First-principles data

We ran DFT (r2SCAN) on the barium strontium copper oxide BaSrCuO3 (#12) and found that its specific heat capacity at constant volume cV (T = 298 K) is 0.388 J g⁻¹ K⁻¹.